formula	space group	case	theory	remark	total spin moment m<sub>s</sub> of the cell [μB]	largest atomic spin magnetic moment [μB]
Ag<sub>2</sub>SiS<sub>3</sub>	P2<sub>1</sub>/c	Pt substituting for Ag (Pt<sub>Ag</sub>) (4-fold site), doped with 12.5% platinum	r²SCAN+D3(BJ)	-	1	0.411
BiNbO4	P-1	Sr substituting for Bi (6-fold site), 25% Sr	BLYP	-	0.943	0.140
Ba3MgFe2O9	P-3m1	neutral Ba vacancy (site 2 of 2), 30-atom cell	GGA-PBEsol	doubtful: the moment doesn't fit the electron count, so bands are partly filled on this k-mesh	0.814	2.094
Na<sub>3</sub>InCl<sub>6</sub>	R-3	neutral Na self-interstitial (Na<sub>i</sub>), 30 atoms/cell	r2SCAN meta-GGA	-	0.996	0.424
alpha-PbO2-type GeO<sub>2</sub>	-	Au substituting for Ge (Au<sub>Ge</sub>), on 1 of 16 sublattice sites	r²SCAN+rVV10	-	1	0.411
CrO2F2	P21/c	V substituting for Cr, 1 in 8	optB88-vdW	-	1	0.623
Ca<sub>2</sub>ZnO<sub>3</sub>	Cmc2<sub>1</sub>	P substituting for O (P<sub>O</sub>) (4-fold site), on 1 of 24 sublattice sites	r2SCAN meta-GGA	-	1	0.279
InGa3Al3As7	R3m	neutral As-on-Al antisite (site 3 of 3), 42-atom cell	GGA-PBEsol	doubtful: it relaxed to a cell whose proportions differ from the given one's by over 8%	0.091	0.011